Within r²SCAN+rVV10 on r²SCAN geometries, one impact of a neutral 25 eV Kr atom on Cl-modified Si(100) (10.2 Cl nm⁻² added to the bare p(2×2) buckled-dimer reconstruction) (normal incidence at 0 K, aimed 0.1 Å off the highest Si, the path missing an Cl 1.0 Å above the top by 1.85 Å and a top-level Si by 0.10 Å) (remark: not checked against measurements; a longer run might end differently; one trajectory, not a mean) is found to have a ΔE from the pre-impact slab and free projectile to the relaxed slab and everything that left it, at rest of 4.14 eV.
NiN* → Ni* + N* on Al-terminated Ni₂Al₃(10-11) was studied in optB88-vdW//rev-vdW-DF2 (remark: the same calculation in rev-vdW-DF2 missed its lab check; the saddle has no imaginary mode on a rigid slab; the saddle is mainly another motion than the bond's breaking), where its ETS − EIS, with the adsorbed reactant as initial state equals 0.00 eV.
an isolated slab with 6 metal-atom layers built from bulk P42/nmc Hf₀.₅Zr₀.₅O₂ in the (110) orientation (top and bottom each with 2 extra O as peroxide per 26 Å² cell, alternating atomic layers of Hf and Zr, (hkl) in the 3.6 × 3.6 × 5.2 Å setting) was studied in HSE06 on r²SCAN+rVV10 geometries (remark: not checked against measurements; it may have no barrier to the lower form; only metastable; the k-mesh can miss a band edge), where its electron affinity (EA) based on the bulk conduction band edge, averaged over the top and bottom surfaces equals 3.28 eV.
Within harmonic transition-state theory on RPBE//rev-vdW-DF2, the reaction Al(C2H5)2(acac)* → Al(C2H5)(acac)* + C2H5* on Al/Cu-terminated θ-CuAl2(101) (acac: acetylacetonate) (remark: the saddle has no imaginary mode on a rigid slab; the surface itself rearranges; the barrier may be too low, as DFT didn't follow the whole path; the barrier may be far too high, as the path may not begin at the reactant's lowest pose) is found to have a log10(k_rev/s⁻¹) at 300 °C, per site at unit coverages of -3.5 and a log10 of the reaction probability per incident gas molecule at 300 °C of -24.1.
Within HISS, an As vacancy near the HfO₂/Ga-terminated GaAs(001) interface (4.7 Å deep in GaAs, measured from interface 1 (upper cation-terminated (001) face of GaAs against HfO₂), 4 Ga neighbours) (remark: one site in one model; the same calculation in HSE06 missed its lab check) is found to have a thermodynamic charge transition level ε(+3/+1) referenced to the GaAs valence band maximum of 0.05 eV.
One Xe atom in H-containing amorphous SiBCN (8 at.% H, simulated as Si₂₈B₂₄N₅₄C₈H₁₀) (most stable location in one simulation box, center-to-nearest-atom distance in undisturbed glass: 3.05 Å, shortest contact: Xe···N 3.22 Å) was studied in PBE0-D3(BJ) on r²SCAN+rVV10 geometries (remark: not checked against measurements; the glass is a bond-switching model; bonds of the glass change; counted from a lower form of the glass), where its E_sol (vs. free gas, < 0 if bound) equals -0.30 eV.
the entrance-channel complex of the gas-phase GaF₂I + HI → GaFI₂ + HF protolysis (singlet state) was studied in PW6B95-D3(BJ)//ωB97X-D3(BJ) (remark: not checked against measurements), where its ΔH(298 K) relative to separated reactants equals -32.3 kJ mol⁻¹.
the gas-phase addition Ta((CH₃)₃CN)(N(CH₃)₂)3 + SiH₂Cl₂ -> Ta(SiH₂ClNC(CH₃)₃)(N(CH₃)₂)3Cl was studied in transition-state theory with Eckart tunneling on PBE0-D3(BJ)//ωB97X-D3(BJ) (remark: not checked against measurements; overstated, as the saddle lies below the reactants; may be far slower at low pressure), where its log10 k at 100 °C (high-pressure limit, k in cm³ molecule⁻¹ s⁻¹) equals -16.5, its log10 k at 200 °C (high-pressure limit, k in cm³ molecule⁻¹ s⁻¹) equals -16.5, its log10 k at 300 °C (high-pressure limit, k in cm³ molecule⁻¹ s⁻¹) equals -16.5 and its log10 k at 400 °C (high-pressure limit, k in cm³ molecule⁻¹ s⁻¹) equals -16.4.
Within r²SCAN-D4//ωB97X-D3(BJ), the reactant complex of the gas-phase reaction Ru(cyclo[CHCHCHCHN])(EtCp) + Si(O)(OSiH3)3 → Ru(cyclo[C(CHCH3)CHCHCHCH])(cyclo[CHCHCHCHN]) + Si(OH)(OSiH3)3 (doublet; second reactant: a molecular model of a non-bridging oxygen, which is an Si-O radical; surface modeled: silica) (remark: not checked against measurements) is found to have a ΔH(298 K) relative to separated reactants of -135.6 kJ mol⁻¹.
Within one-shot HSE06 on r²SCAN+rVV10 orbitals and geometries, an isolated slab with 7 metal-atom layers built from bulk P42/nmc HfO₂ in the (112) orientation (clean slab, indexed to a 3.6 × 3.6 × 5.2 Å bulk cell) (remark: not checked against measurements; the k-mesh can miss a band edge) is found to have a VBM depth below the mean vacuum level of the two faces of 7.42 eV and an EA (average of both surfaces) of 1.83 eV.
Within DFT-HSE06, arsenic on the aluminum site near the interface of Al₂O₃ on cation-terminated In₀.₅Ga₀.₅As(001) (2.1 Å into the amorphous Al2O3 from interface 1, the upper cation-terminated (001) face of In0.5Ga0.5As against Al2O3, at a site bonded to 6 O) (remark: one site in one model) is found to have a total spin magnetic moment (q = +2) of 0.00 μB, an As–O bond length, the shortest bond of the As atom, in charge state +2 of 1.729 Å and an IAO charge of the As atom, charge state +2 of 2.00 e.
the reaction RuCl4* + Si* → RuCl3* + SiCl* on Ru/Si-terminated CsCl-type RuSi(110) precovered with 14.4 Si per nm² (0.97 nm² of surface per periodic cell) was studied in harmonic transition-state theory on RPBE//rev-vdW-DF2 (remark: the surface itself rearranges; the layer rearranges into a higher form than its reference, and a lower one may exist; an adsorbed state may be short-lived; only an estimate, as no saddle converged), where its log10(k_rev/s⁻¹) at 300 °C, per site at unit coverages equals -22.5.
A Ga atom (with a share of the trapped electrons; neighbours O at 1.82, 1.90 and 2.00 Å; nearest metal Zn at 2.39 Å; 1.39 Å from the defect) at an O vacancy (charge 0; the missing O was bonded to 2 Ga and 1 Zn; nearest metals Ga at 1.4 Å, Zn at 1.8 Å, Ga at 2.0 Å, Zn at 3.1 Å and Zn at 3.2 Å) in a-GaZnO (Ga:Zn = 1:1) was studied in DFT-r2SCAN (remark: not checked against measurements; a learned potential made the glass; with the core hole its sign may differ), where its initial-state Ga 1s core-level binding energy shift relative to the Ga average in the defect-free film equals -0.27 eV and its Ga 1s binding energy shift without final-state effects, relative to the same atom in the absence of the defect equals 0.20 eV.
Hf(HN(CH3)2)(N(CH3)2)2(NH2)Cp adsorbed on Hf/N-terminated HfN(100) was studied in r²SCAN+rVV10//rev-vdW-DF2 (remark: the same calculation in rev-vdW-DF2 missed its lab check), where its ΔEf [Hf(s), CH₄(g), NH₃(g), H₂(g) reference] equals 5.87 eV.
A Ga atom (bonded to 5 O; 3.80 Å from the defect) at interstitial H (charge -1; as H on metal; nearest metals In at 1.8 Å, Zn at 2.5 Å, Ga at 2.9 Å, In at 3.1 Å and Ga at 3.1 Å) in InGaZnO₄ quenched into the amorphous state at 3 K ps⁻¹ was studied in HSE06 on r²SCAN geometries (remark: such values missed their lab check; a learned potential made the glass; usually not the lowest form at this charge; includes a lasting rearrangement of the glass), where its ⁷¹Ga quadrupolar coupling constant C_Q equals 10.9 MHz.
Within RPBE on rescaled PBEsol geometries, the solute Mo on the (111) surface of Ir (Fm-3m, No. 225) (unreconstructed vicinal (332) surface, close-packed B-type steps (triangular microfacet), terrace width 12.5 Å, one Mo atom per 8.1 Å of step length) (remark: the same calculation in r2SCAN+rVV10 missed its lab check) is found to have an energetic preference for the best step site over the best terrace site (positive for accumulation at steps) of 0.35 eV, a step energy change Δβ per unit length (Mo moved from terrace to step) of -43 meV/Å, a log₁₀(θ_step/θ_terrace) for the most favorable step and terrace sites in the dilute Boltzmann limit at 25 °C of 6.0, a log₁₀(θ_step/θ_terrace) for the most favorable step and terrace sites in the dilute Boltzmann limit at 200 °C of 3.8 and a log₁₀(θ_step/θ_terrace) for the most favorable step and terrace sites in the dilute Boltzmann limit at 400 °C of 2.6.
Within DFT-r2SCAN, PtAl₂ (Fm-3m, No. 225) (CaF2 prototype, tensile axis ∥ [111], constant hydrostatic P = 4 GPa, other σij relaxed, σ = ε = 0 under pressure alone) (remark: past the first instability in r2SCAN) is found to have a ΔH at tensile strain ε = 15% of 121.4 meV/atom, a ΔH at tensile strain ε = 17.5% of 156.9 meV/atom, a ΔH at tensile strain ε = 20% of 194.5 meV/atom, a ΔH at tensile strain ε = 22.5% of 233.8 meV/atom, a ΔH at tensile strain ε = 25% of 276.0 meV/atom and a ΔH at tensile strain ε = 27.5% of 320.4 meV/atom.
Within r²SCAN+rVV10, the etch step (*Ge)3GeBr + H2O(g) → (*Ge)2GeBr(OH) + *GeH (H2O breaking the Ge-Ge back bond) on Ge(111) terminated with one H per outermost Ge atom (simulation cell with a 1.25 nm² cross-section parallel to the surface) is found to have a zero-point energy contribution to the activation energy from the adsorbed state of -0.12 eV, a ZPE correction to the transition-state energy (vs. separated reactants) of -0.08 eV, a ZPE correction to E_ads before reaction of 0.05 eV and a ZPE(product) − ZPE(separated reactants) of 0.00 eV.
Within r²SCAN+rVV10, the etch step (*O)3Si(CH3) + CF3(g) → (*O)3Si(CH2•) + CHF3(g) (CF3• taking H) on α-cristobalite SiO₂(101) surface with 4.9 single silanols/nm² (computational cell spanning 1.63 nm² in the surface plane) (remark: this method missed its lab check on barriers; a barrierless path may exist; semilocal DFT tends to lower or remove radicals' barriers) is found to have a reaction barrier measured from the adsorbed initial state of 0.54 eV, a ΔETS vs. isolated reactants of 0.26 eV, a reverse barrier from the adsorbed products of 0.65 eV and an overall barrier height (greatest energy of any state above any preceding one, desorption steps included) of 0.54 eV.
Pt at the Σ19 (116) symmetric tilt grain boundary about [1-10] in bcc Mo (solute swapped for a Mo atom 1.6 Å from the plane of the boundary, one per 0.61 nm² of boundary area) was studied in DFT-r2SCAN (remark: this method missed its lab check), where its energy change on moving the solute from a substitutional site in bulk Mo to the segregation site equals -1.06 eV.
Within rev-vdW-DF2, the band of the symmetric stretch of H bonded to Ru and Si (mixed with the antisymmetric stretch of H bonded to Ru and Si; 2 modes per cell) at the reacting site after the step SiH3(NiPr2) → SiH3* + NiPr2* on bare Ru(0001) (1.0 nm² cell) (remark: such values missed their lab check in r2SCAN+rVV10; the product may have lower forms) is found to have an intensity-weighted centroid of the harmonic frequencies of 1673 cm⁻¹.
Within DFT-r2SCAN, a native C interstitial paired with an O interstitial (Cᵢ–Oᵢ) in 4H-SiC (net magnetization 0 μB (q = +2), 1 μB (q = +1)) (remark: such values missed their lab check) is found to have a Franck–Condon energy EFC in final charge state +2, from the ground-state geometry of initial charge state +1 of 0.40 eV, a mean number of phonons emitted (Huang–Rhys factor) on relaxing in charge state +2 from the charge +1 geometry of 5.1, a 1D effective phonon energy ħΩ, charge +2, +2/+1 CCD of 72 meV, a Franck–Condon energy EFC in final charge state +1, from the ground-state geometry of initial charge state +2 of 0.40 eV, a mean number of phonons emitted (Huang–Rhys factor) on relaxing in charge state +1 from the charge +2 geometry of 5.0 and a 1D effective phonon energy ħΩ, charge +1, +2/+1 CCD of 72 meV.
Se incorporated on the As sublattice paired with a missing Ga atom (SeAs–VGa) in zinc blende GaAs (charge -1, spin 1/2, about Cs symmetry, nucleus: Ga with 4 As at 2.43 to 2.48 Å, 2.43 Å from the atom with the most spin, mean of 2 alike) was studied in PBEsol on HSE06 geometries (remark: probably depends on the cell's size), where its Voronoi atomic spin population ρ equals 0.009 electrons.
Within LAK ΔSCF on r²SCAN geometries, a metal with a share of the trapped electrons at interstitial H (charge -1; with two electrons trapped on metals) in amorphous indium gallium zinc oxide with an atomic ratio of In:Ga:Zn = 3:2:1 (remark: not checked against measurements; a learned potential made the glass; most sites may ionize in a larger cell; some sites aren't minima in HSE06; some sites include a lasting rearrangement of the glass; most sites are probably less stable than at charge +1) is found to have a 1σ scatter in ΔEB(Ga 2p) over 5 sites where the atom is Ga of 0.38 eV.
V_O–N complex near the a-Al₂O₃/a-InGaZn₄O₇ interface (in the amorphous InGaZn₄O₇, 0.2 Å away from interface 2) was studied in DFT-HSE06 (remark: one site in one model), where its largest local magnetic moment by Hirshfeld analysis, on N, charge state +2 equals 0.58 μB.
A surface Zr atom (bonded to 6 O, and to O of the adsorbate; 1.5 Å below the adsorbate-free surface's top heavy atom) beside intact adsorbed tBuCOOH on OH-terminated m-ZrO₂(-111) (4.5 bridging OH nm⁻²) (coverage 0.75 × 10¹⁴ cm⁻²) was studied in HSE06 ΔSCF on r²SCAN+rVV10 geometries (remark: its lab check passed, but had no case like this; its calibration, in a metal, may not carry over; at best metastable, as a reacted form is lower; less sure for a transition metal in a compound), where its Zr 3d5/2 binding energy (referenced to the vacuum level of the adsorbate-free surface, calibrated to one measured line) equals 186.02 eV.
Within RPBE//r²SCAN+rVV10, a neutral In atom on Si's site in clean silicon (001)-2×1 with an phosphorus top layer (calculated in a cell of 2.36 square nanometers) (remark: r2SCAN+rVV10 missed its lab check) is found to have a surface segregation energy from the 9th to the 2nd atomic layer, negative if favored of -1.15 eV, a ΔE_seg, 9th-to-3rd-layer inter-row site, negative = favorable of -0.77 eV, a segregation energy, ninth to fourth atomic layer between the dimer rows, negative values favorable of -0.52 eV, a segregation energy from the ninth atomic layer to the fourth atomic layer (under a dimer row), negative if favorable of 0.28 eV and a segregation energy from the ninth atomic layer to the sixth atomic layer, negative if favorable of -0.06 eV.
Within LAK on r²SCAN geometries, an O atom (bonded to 2 Ga and 1 Zn; 3.81 Å from the defect) at an O vacancy with one H 4.0 Å away (charge -1; as H on metal; the missing O was bonded to 2 Ga and 2 Zn; the metals nearest to the vacant site are Ga at 1.3 Å, Zn at 1.8 Å, Zn at 2.0 Å, Zn at 3.1 Å and Ga at 3.6 Å) in amorphous indium gallium zinc oxide with an atomic ratio of In:Ga:Zn = 1:3:6 (remark: such values missed their lab check; a learned potential made the glass; metals trap two of the electrons, and in HSE06 such forms are almost never as stable as charge +1; includes a lasting rearrangement of the glass) is found to have a nuclear quadrupole coupling constant C_Q of ¹⁷O of 4.07 MHz.
an added fluorine atom in amorphous Ta₄N (no ZPVE, mean of per-cell values) was studied in PBEsol on rescaled r²SCAN geometries (remark: not checked against measurements; a most stable site has a host atom moved to another place, and a lower one may have been missed; for H in metallic glasses such barriers are mostly above the measured ones; a learned potential made the glass), where its activation energy for diffusion Qd equals 2.05 eV.
Within DFT-HSE06, Ge on Y's site next to a vacancy of O in cubic Y2O3 (Ia-3) (charge 0, spin 1/2, on the Y site with 6 O at a mean 2.28 Å, about C1 symmetry, nucleus: O with 4 Y at 2.21 to 2.35 Å, 3.86 Å from the atom with the most spin) (remark: this charge is never the stable one) is found to have an isotropic hyperfine parameter a for ¹⁷O of -11.5 MHz, an A_dip(¹⁷O) (A∥ = A_iso + 2A_dip) of -2.70 MHz, a Voronoi atomic spin population ρ of 0.038 electrons, a s-projected spin magnetization within the atom's PAW sphere of 0.001 electrons and a p contribution to the site's PAW-sphere spin magnetisation of 0.011 electrons.
An In atom (bonded to 4 O and 1 H; to 5 O without the defect; 1.91 Å from the defect) at an O vacancy holding one H (charge -1; as H on metal; the missing O was bonded to 2 In and 2 Zn; nearest metals Zn at 1.9 Å, In at 1.9 Å, Zn at 2.4 Å, In at 2.6 Å and Zn at 3.0 Å) in a-InZnO (In:Zn = 1:2) was studied in LAK on r²SCAN geometries (remark: such values missed their lab check, which had only other elements; a learned potential made the glass; it may ionize in a larger cell; metals trap two of the electrons, and in HSE06 such forms are almost never as stable as charge +1; the sign means little, as η is near 1), where its indium-115 quadrupolar coupling C_Q equals -148 MHz.
Within HSE06 + transition-state theory with a kT/h prefactor, oxygen vacancy (V_O) in the vicinity of the SiO₂/Si(110) interface (2.6 Å into the amorphous SiO2 from interface 1, total charge 0, reaction: Si-Si + H2 → Si-H + H-Si) (remark: one path at one site in one model; may include a change elsewhere in the stack; not checked against measurements) is found to have a log10 kf (kf in s⁻¹, ZPE-corrected) at 125 °C of -14.7, a log10 kf (kf in s⁻¹, ZPE-corrected) at 400 °C of -3.2, a log10 kr (s⁻¹, ZPE-corrected, T = 125 °C) of -23.2 and a log10 kr (s⁻¹, ZPE-corrected, T = 400 °C) of -8.2.